{"formula": "freestanding ZrO2 membrane with (010) faces and 6 cation layers, derived from the polar oIII polymorph (Pca2_1)", "case": "polar axis c, with 2 HCl taken up on each face per 27 Å² cell", "xc": "r2SCAN+rVV10", "remark": "not checked against measurements", "E_surf (mean of both faces, relative to the crystal and free HCl at 0 K) [J m⁻²]": -0.32, "relative energy (references: bulk monoclinic P21/c and free HCl, 0 K) [meV per cation]": -53.9, "parent bulk phase energy with the monoclinic (P21/c) bulk set to zero [meV per cation]": 34.8, "average adsorption energy E_ads per HCl molecule, referenced to the clean slab (negative if favourable) [eV]": -2.017}
{"formula": "free-standing (001) slab of nonpolar orthorhombic (Pbcn) HfO2 with 6 cation layers", "case": "indexed on a 4.9 × 5.7 × 5.2 Å cell, with 2 H2O taken up on each face per 28 Å² cell", "xc": "LDA on r2SCAN+rVV10 geometries", "remark": "the same calculation in r2SCAN+rVV10 missed its lab check", "E_surf (mean of both faces, relative to the crystal and free H2O at 0 K) [J m⁻²]": -0.61, "average adsorption energy E_ads per H2O molecule, referenced to the clean slab (negative if favourable) [eV]": -2.165}
{"formula": "freestanding Hf0.5Zr0.5O2 membrane with (001) faces and 4 cation layers, derived from the polar oIII polymorph (Pca2_1)", "case": "polar axis c, Hf and Zr in alternate planes, with 2 H2O taken up on each face and 1 × (H⁺ taken off on the positive face and H⁺ added on the negative face) per 26 Å² cell", "xc": "PBEsol on r2SCAN+rVV10 geometries", "remark": "not checked against measurements", "E_surf (mean of both faces, relative to the crystal and free H2O at 0 K) [J m⁻²]": -0.29, "relative energy (references: bulk monoclinic P21/c and free H2O, 0 K) [meV per cation]": -65.0, "parent bulk phase energy with the monoclinic (P21/c) bulk set to zero [meV per cation]": 55.8}